HSE06 run on hexagonal GaN, complex of Ga-site Be and Ga-site Al, charge 0, spin 1/2, about Cs symmetry, nucleus: Be with 3 N at 1.71 Å, part of the defect, 2.68 Å from the atom with the most spin finished: ⁹Be hyperfine eigenvalue with the smallest magnitude = 0.13 MHz, ⁹Be hyperfine tensor principal value intermediate in absolute size = 1.73 MHz, largest-magnitude principal ⁹Be hyperfine value = 1.77 MHz